Simulation summary

CoLi$_3$Mn$_2$P$_3$ (P4/nmm, tetragonal) was studied in DFT (r2SCAN), where its cell volume per atom equals 15.2 Å³ per atom.
Within DFT (r2SCAN), Cs2InBi (Ibca) is found to have a cell volume per atom of 48.8 Å³ per atom.